Simulation summary

r2SCAN run on tetragonal AlFe3 in P4/mmm, tetragonal, Fe-site Mo (next to 4 Al and 10 Fe), 1-in-24 replacement (remark: doubtful: it relaxed to a cell whose proportions differ from the given one's by over 8%) finished: substitution energy E_sub = 0.8 eV
PET-OMat-S (machine-learned potential) run on cubic Rh3V in Pm-3m, cubic, vanadium-site In, 1-in-8 replacement finished: substitution energy E_sub = 0.8 eV
r2SCAN run on cubic Ag7Ni in Fm-3m, cubic, Ag-site Cu (next to 12 Ag), 1-in-28 replacement finished: substitution energy E_sub = 0.3 eV
LDA run on cubic CoHfNi4 in F-43m, cubic, Ni-site Au, 1-in-16 replacement (remark: doubtful: it includes the strain energy of another functional's geometry) finished: substitution energy E_sub = 0.8 eV
HSE06 run on monoclinic Hf3PTe3 in P2_1/m, monoclinic, Te-site Se (4-fold site), 1-in-12 replacement finished: substitution energy E_sub = -0.7 eV
LDA run on CsLi2H3O3 in P21/m, S substituting for O (site 2 of 3), 1 in 12 (remark: doubtful: it includes the strain energy of another functional's geometry) finished: substitution energy E_sub = 2.5 eV
r2SCAN run on ScOBr, Lu substituting for Sc in a sheet, 1 in 8 finished: substitution energy E_sub = -0.1 eV
r2SCAN+D3(BJ)-ATM+SOC run on rhombohedral CdS7Zn6 in R3m, rhombohedral, S-site P (site 4 of 7), 1-in-21 replacement (remark: doubtful: it includes the strain energy of another functional's geometry) finished: substitution energy E_sub = 2.8 eV
PET-OMat-S (machine-learned potential) run on C15 NbCr2 in Fd-3m, Ir substituting for Cr, 1 in 16 finished: substitution energy E_sub = -0.7 eV
r2SCAN+D3(BJ) run on monoclinic CaO5V2 in P2_1/m, monoclinic, Ca-site Ba, 1-in-4 replacement finished: substitution energy E_sub = 0.5 eV
r2SCAN run on MgMoIr2 in P4/mmm, W substituting for Mo, 1 in 8 finished: substitution energy E_sub = 0.0 eV
r2SCAN+rVV10 run on tetragonal AuMgSc2 in P4/mmm, tetragonal, Mg-site Mn, 1-in-8 replacement finished: substitution energy E_sub = 0.5 eV
r2SCAN+SOC run on tetragonal AlGe2Pt7 in I4/mmm, tetragonal, Ge-site Sn, 1-in-6 replacement (remark: doubtful: it includes the strain energy of another functional's geometry) finished: substitution energy E_sub = 0.2 eV
HSE06 run on monoclinic F11Hf2NaV in C2/m, monoclinic, F-site Cl (site 1 of 5), 1-in-22 replacement finished: substitution energy E_sub = 3.2 eV
r2SCAN run on orthorhombic GePdPt2 in Fmmm, orthorhombic, Pt-site Ag (13-fold site), 1-in-16 replacement finished: substitution energy E_sub = 0.6 eV
PET-MAD-S 1.6 (machine-learned potential) run on cubic MgRh2 in Fd-3m, cubic, Rh-site Pt, 1-in-16 replacement finished: substitution energy E_sub = -0.7 eV
r2SCAN+rVV10+SOC run on tetragonal BaIn2Ir4Sn4 in I-42m, tetragonal, Sn-site Ga, 1-in-12 replacement (remark: doubtful: it includes the strain energy of another functional's geometry) finished: substitution energy E_sub = 0.3 eV
MACE-MPA-0 (machine-learned potential) run on orthorhombic Co3Cr2Ni3 in Pmmm, orthorhombic, Ni-site Ag (next to 6 Co, 4 Cr and 2 Ni), 1-in-12 replacement finished: substitution energy E_sub = 1.9 eV
LDA run on alpha-ThSi2-type CaSi2, Ca-site Cd, 1-in-18 replacement (remark: doubtful: it includes the strain energy of another functional's geometry) finished: substitution energy E_sub = 3.3 eV
MACE-MPA-0 (machine-learned potential) run on Ruddlesden-Popper Ba2O4Sn in I4/mmm, tetragonal, O-site Br (next to 1 Sn), 1-in-20 replacement finished: substitution energy E_sub = 2.2 eV
MS1 run on tetragonal CuInMg2S4 in I-42m, tetragonal, S-site Cl, 1-in-16 replacement (remark: doubtful: it includes the strain energy of another functional's geometry) finished: substitution energy E_sub = 0.8 eV
SG4 run on PtCu3 in Pm-3m, Zr substituting for Pt, 1 in 8 (remark: doubtful: it includes the strain energy of another functional's geometry) finished: substitution energy E_sub = 0.5 eV
PBEsol run on tetragonal InPt2ScSr in I-4m2, tetragonal, Sc-site Zr, 1-in-5 replacement finished: substitution energy E_sub = 0.5 eV
PBEsol run on hexagonal GaNTi2 in P6_3/mmc, hexagonal, Ti-site Ag, 1-in-16 replacement finished: substitution energy E_sub = 3.6 eV
rSCAN run on tetragonal CaGeSr in P4/nmm, tetragonal, Ca-site Y, 1-in-8 replacement (remark: doubtful: it includes the strain energy of another functional's geometry) finished: substitution energy E_sub = 0.1 eV
r2SCAN run on ilmenite-type GeO3Zn, Zn-site Pd, 1-in-8 replacement finished: substitution energy E_sub = 3.4 eV
rVV10 run on trigonal Se2TaTe2W in P3m1, trigonal, Se-site Cl (site 2 of 4), 1-in-12 replacement finished: substitution energy E_sub = -0.9 eV
LDA run on TiSnPt2S8 in P2/m, Nb substituting for Pt (site 1 of 2), 1 in 4 (remark: doubtful: it includes the strain energy of another functional's geometry) finished: substitution energy E_sub = -0.9 eV
r2SCAN run on cubic PbS4Zn3 in P-43m, cubic, Zn-site B, 1-in-12 replacement finished: substitution energy E_sub = 3.4 eV
r2SCAN run on D019 GeMn3, Ge-site Cu, 1-in-6 replacement finished: substitution energy E_sub = 0.8 eV
BEEF-vdW run on trigonal MoS4Zr in P-3m1, trigonal, S-site Br (site 4 of 4), 1-in-32 replacement finished: substitution energy E_sub = 0.8 eV
LDA run on monoclinic ordered Zr0.5Ti0.5SnS4 in P2/m, monoclinic, S-site Te (next to 2 Sn and 1 Zr), 1-in-16 replacement finished: substitution energy E_sub = 1.0 eV